DFT results

Task: estimate the RPBE ΔSCF on r2SCAN+rVV10 geometries result for a surface Ru atom (bonded to H and 9 Ru; level with the adsorbate-free surface's top heavy atom; one of 2 alike) beside reacted RuCp2 (split into C10H9Ru (on Ru) and H (on Ru)) on uncovered (0001) face of ruthenium (adsorbed at a surface density of 0.99 × 10¹⁴ per cm²) (remark: its lab check passed, but had no case like this; other products may be lower).
Answer: binding energy Eb of the ruthenium 3d5/2 level with respect to the Fermi energy after calibration to one experimental line 279.65 eV and Ru 3d5/2 CLS relative to the substrate component -0.35 eV

Q: What does r2SCAN give for pašavaite (Pb2Pd3Te2) (DFT-r2SCAN optimised structure, a0 < c0 < b0)?
A: The ballistic conductance per unit area across the (001) plane is 0.159 ×10¹⁵ S/m², the ballistic conductance per unit area across the (100) plane is 0.236 ×10¹⁵ S/m², the ballistic conductance per unit area across the (010) plane is 0.234 ×10¹⁵ S/m², the ballistic conductance per unit area across the (110) plane is 0.242 ×10¹⁵ S/m², the ballistic conductance per unit area across the (101) plane is 0.209 ×10¹⁵ S/m² and the ballistic conductance per unit area across the (011) plane is 0.209 ×10¹⁵ S/m².

Task: estimate the ωB97M-V//r2SCAN+rVV10 result for the etch reaction InF3(s) + 3 H(Me2amd)(g) → In(Me2amd)3(g) + 3 HF(g) (Me2amd = N,N'-dimethylacetamidinate) of bulk InF3 in R-3c (remark: only r2SCAN+rVV10 has a lab check's verdict).
Answer: overall energy of reaction per atom etched 2.91 eV

Q: What does transition-state theory on HSE06-D3(BJ)//r2SCAN+rVV10 with a ωB97M-V cluster correction give for the etch step H2O2(g) → H2O (near the surface, with no covalent bond to it) + O (on its neighbour Ge and a further Si), with the surface's Ge-Si parted (the first reaction of H2O2 near the Si-Ge back bond of (*Ge)(*Si)(*SiH)SiH; Ge in place of one of the site's Si neighbours) on Si(100)-(2×1), with one H on each dimer atom (1.18 nm² cell) (remark: r2SCAN+rVV10 missed its lab check on barriers; another bond may react more easily)?
A: The lg(r/s⁻¹) per free surface site at 25 °C, starting from the gas at a pressure of 1 Torr is -16.4, the lg(r/s⁻¹) per free surface site at 250 °C, starting from the gas at a pressure of 1 Torr is -8.4, the lg(r/s⁻¹) per free surface site at 600 °C, starting from the gas at a pressure of 1 Torr is -3.9, the log10 of the first-order rate constant in s⁻¹ for reaction of the adsorbed reactant at 25 °C is -10.3, the log10 of the first-order rate constant in s⁻¹ for reaction of the adsorbed reactant at 250 °C is -0.8 and the log10 of the first-order rate constant in s⁻¹ for reaction of the adsorbed reactant at 600 °C is 4.2.

Task: estimate the r2SCAN+rVV10//rev-vdW-DF2 result for the reaction Ti(NH2)F3* → Ti(HF)(NH)F2* on N/Ti-terminated TiN(100) (remark: this method puts whole depositions too far uphill).
Answer: energy of reaction with all species adsorbed separately 2.66 eV

Task: estimate the r2SCAN-D4//ωB97X-D3(BJ) result for gaseous Ni(CO)2(PH3) (name: dicarbonyl(phosphine)nickel) (remark: not checked against measurements; the double hybrid and the other functionals disagree).
Answer: VIE 8.17 eV, adiabatic IP 7.78 eV and vertical electron affinity (VEA) 0.63 eV

Q: What does harmonic transition-state theory on RPBE//rev-vdW-DF2 give for the reaction Ir(MeCp)(cod)* → Ir(cod)* + (MeCp)* on Ir(211) (cod: 1,5-cyclooctadiene)?
A: The log₁₀ of the forward rate constant kf (s⁻¹) at 200 °C is 10.1, the log₁₀ of the forward rate constant kf (s⁻¹) at 300 °C is 10.6, the log₁₀ of the forward rate constant kf (s⁻¹) at 400 °C is 10.9, the 300 °C reverse rate constant per site at unit coverages, log10(k/s⁻¹) is -8.8 and the common logarithm of the reaction probability per molecule striking the surface from the gas at 300 °C is 0.0.

Q: What does r2SCAN+rVV10 give for wurtzite AlN with 27.1% Sc on the cation sublattice ((0001) film, 0% biaxial strain, one Al35Sc13N48 SQS, single-domain) (remark: not checked against measurements)?
A: The d33,f along the film normal is 9.29 pm/V.

Task: estimate the HSE06-D3(BJ)//r2SCAN+rVV10 result for the ligand transfer F* + AlCl3 → Cl* + AlFCl2, which hands Cl to a top Zr atom (originally bonded to 6 F) on β-ZrF4(100) (1.54 nm² cell) (remark: not checked against measurements).
Answer: initial-state adsorption energy E_ads (negative values indicate binding) -1.65 eV, ΔE_rxn (separated reactants → separated products) 0.02 eV, energy of the adsorbed product state with respect to the separated reactants -1.72 eV and ΔE_des of the gaseous product 1.74 eV

Task: estimate the rev-vdW-DF2 result for Al-terminated Al3Ti(110) with one Al atom in the surface plane replaced by Mg.
Answer: height of the magnesium atom over the uppermost atoms of the pristine surface 0.42 Å, off-centre displacement of the magnesium atom 0.42 Å, shortest Mg–Al distance 2.78 Å, shortest Mg–Ti distance 3.08 Å, AIM atomic charge q_Mg 1.20 e and Δr_max (host atoms) 0.09 Å

Task: estimate the PBEsol + Boltzmann transport with a constant mean free path result for rock-salt yttrium monoselenide (r2SCAN-relaxed structure) (remark: the same calculation in r2SCAN missed its lab check; the lattice has imaginary phonons at 295 K in one or more functionals).
Answer: apparent carrier density 1/(e·abs(⟨RH⟩)) at 295 K 2.78 ×10²² cm⁻³ and Hall mobility μH at 295 K per nanometer of mean free path 2.09 cm²/Vs

Task: estimate the optB88-vdW//rev-vdW-DF2 result for HCl adsorbed on Si-terminated NiSi2(111) (remark: the same calculation in rev-vdW-DF2 missed its lab check on binding energies).
Answer: free energy of adsorption with harmonic vibrational contributions at 200 °C and 10 Pa 0.71 eV, free energy of adsorption with harmonic vibrational contributions at 300 °C and 10 Pa 0.89 eV and free energy of adsorption with harmonic vibrational contributions at 400 °C and 10 Pa 1.08 eV

Q: What does PBEsol ΔSCF on r2SCAN+rVV10 geometries give for an F atom (in F5W; bonded to W; one of 3 alike) of the adsorbed product of the step WF6 → WF5* + F* on Mo(110)-(2×1) with 0.5 ML of O in threefold hollow sites (adsorbed at a surface density of 0.89 × 10¹⁴ per cm²) (remark: its lab check passed, but had no case like this; the product may have lower forms)?
A: The binding energy Eb of the fluorine 1s level with respect to the Fermi energy after calibration to one experimental line is 684.21 eV.

Q: What does r2SCAN on r2SCAN+rVV10 geometries give for a Ti atom (in Cl2HOTi; bonded to O and 2 Cl, and to 2 O of the surface) of the adsorbed product of the step O-TiCl3* + H2O → O-TiCl2(OH)* + HCl (earlier: TiCl4 binds at O-H and loses Cl as HCl) on hydroxylated anatase TiO2(001) surface (4.7 terminal OH/nm²) (adsorbed at a surface density of 0.78 × 10¹⁴ per cm²) (remark: the real surface's full reconstruction is left out; the product may have lower forms; less sure, as electrons probably drifted into a level that the hole pulls down)?
A: The Bader charge on core-ionised Ti, counting the hole's positive charge is 1.96 e and the change in adsorbate Bader electron population from the ground state to the core-hole state (overestimates electron transfer) is 0.58.

Task: estimate the transition-state theory on HSE06-D3(BJ)//r2SCAN+rVV10 result for the reaction [C4H9O3P]H* + MoCl5 → [C4H9O3P]MoCl4* + HCl at a full inhibitor layer of butylphosphonic acid (bound by BuPO3H2 + OH* → PC4H10O3* + H2O; 5.6 per nm²) on Cu2O(100) with 5.6 bridging OH per nm² (a model of copper's native oxide) (1.43 nm² cell, gas at 10 Pa) (remark: not checked against measurements; from a constrained structure, not a true saddle; its electronic state is in doubt; the adsorbed precursor is ionized, so this holds only at about one per cell; the final products' energy is unknown; with estimated vibrations).
Answer: log10 of the net turnover frequency in s⁻¹ at 250 °C, neglecting competing reactions -40.9, log10 of the net turnover frequency in s⁻¹ at 400 °C, neglecting competing reactions -31.7 and log10 of the net turnover frequency in s⁻¹ at 550 °C, neglecting competing reactions -25.8

Task: estimate the rev-vdW-DF2 result for the band of the bend of SiH bonded to two Ge and Si (2 modes per cell) at the reacting site after the step SiH2Cl2(g) → SiHCl2* + H* (at the two atoms of one dimer (bare Si and bare Si)) on clean Si0.25Ge0.75(001)-2×1 (2.5 nm² cell) (remark: not checked against measurements; the product may have lower forms).
Answer: infrared intensity per cell for polarization perpendicular to the surface 0.8 km/mol

Task: estimate the r2SCAN+rVV10 result for a substrate-free ZrO2 film 6 cation layers thick, cut parallel to the (001) plane of the monoclinic P21/c crystal (adsorbate: O as peroxide, atoms added per face per cell: 2, cell area: 27 Å²) (remark: not checked against measurements).
Answer: ⟨dM–O⟩ for surface μ_3-O 2.07 Å, average Bader charge of 3-fold coordinated surface O -1.29 e, ⟨dM–O⟩ for surface μ_4-O 2.25 Å, average Bader charge of 4-fold coordinated surface O -1.37 e, mean bond length of peroxide O bound to 1 cation (at the surface) 2.02 Å and mean Bader charge of peroxide O bound to 1 cation (at the surface) -0.52 e

Task: estimate the HSE06 result for the point defect H_i in rhombohedral lanthanum aluminate in R-3c (ground-state configuration along the migration path) (remark: rough, as the host's stress is far from linear; a rival form or path lies close; not checked against measurements).
Answer: relaxation volume at charge -1, Fermi level at the top of the valence band 6.3 Å³ and relaxation volume at charge -1, Fermi level at the bottom of the conduction band 7.7 Å³

Task: estimate the r2SCAN with semicore states result for an O atom (bonded to 1 In and 3 Zn at 1.92 to 2.12 Å) in low-density non-crystalline InGaZnO4 (mass density 5.53 g/cm³) (non-defective cell, melt-quench realization 3) (remark: such values missed their lab check; a learned potential made the glass; the sign means little, as η is near 1).
Answer: ¹⁷O quadrupole coupling constant (C_Q) 1.42 MHz

Q: What does r2SCAN give for interstitial hydrogen in amorphous indium gallium zinc oxide (In:Ga:Zn = 2:3:1) (charge state +1, hydroxyl group, O–In bonds 2.09 and 2.29 Å, O–Ga bond 2.15 Å, nearest H···O contact 1.95 Å) (remark: a learned potential made the glass; this method's wavenumbers just missed their lab check)?
A: The calculated harmonic O-H stretch frequency is 3471 cm^-1, the R_O-H is 0.978 Å and the QTAIM charge of H is 0.62 e.

Q: What does PBEsol give for the Σ65 (740)[001] symmetric tilt grain boundary in fcc Al (remark: not checked against measurements)?
A: The work of separation per unit area is 1.82 J/m².

Q: What does HSE06 give for the (H_i + N_C) complex in diamond (carbon) (energetically preferred configuration in each charge state)?
A: The relaxation volume at charge +1, Fermi level at the top of the valence band is 4.5 Å³, the relaxation volume at charge +1, Fermi level at the bottom of the conduction band is 5.3 Å³, the dΔE_f/dε for (001) in-plane biaxial strain (positive in tension), q = +1, εF = 0 at the VBM is -230 meV/%, the strain derivative of the defect formation energy for uniaxial stress along [110] (tensile strain positive), charge state +1, EF at the VBM, minimum over defect orientations is -225 meV/% and the max. dE_f/dε over orientations (uniaxial stress ∥ [110], tensile ε > 0, q = +1, EF = E_VBM) is -3 meV/%.

Task: estimate the r2SCAN result for S on O's site in HfZrO4 in Pc (polar orthorhombic phase, Hf and Zr in alternate (001) planes, charge 0, on the O site with 2 Hf at 2.04 to 2.14 Å and 1 Zr at 2.17 Å, atom: O with 2 Hf at 2.07 to 2.14 Å and 2 Zr at 2.20 to 2.29 Å, 4.2 Å from the defect).
Answer: O Bader charge q (ground state) -1.33 e and Bader charge difference Δq of O (defective minus pristine crystal) 0.01 e

Task: estimate the r2SCAN ΔSCF result for an In atom (with a share of the trapped electrons; neighbours O at 2.17, 2.23, 2.24 and 2.25 Å; nearest metal Zn at 2.64 Å; 3.34 Å from the defect) at interstitial H (charge -1; as a hydroxyl; nearest metals Zn at 2.4 Å, Zn at 2.5 Å, In at 2.5 Å, In at 2.9 Å and In at 3.3 Å) in a-In–Ga–Zn–O with cation ratio In:Ga:Zn = 5:1:3 (remark: not checked against measurements; a learned potential made the glass; it may ionize in a larger cell; metals trap two of the electrons, and in HSE06 such forms are almost never as stable as charge +1; includes a lasting rearrangement of the glass; without the cell's charged background, about 0.2 eV higher per unit of positive charge).
Answer: In 3d XPS binding energy shift vs. the mean over In atoms in the defect-free film -0.35 eV